Computed values

Within r²SCAN+U, Pb2CoTeO6 [P-1] is found to have a single-crystal elastic constant C24 of -0.9 GPa, a single-crystal elastic constant C25 of -4.3 GPa, a single-crystal elastic constant C26 of 20.4 GPa, a single-crystal elastic constant C34 of -7.9 GPa, a single-crystal elastic constant C35 of 6.8 GPa and a single-crystal elastic constant C36 of -13.9 GPa.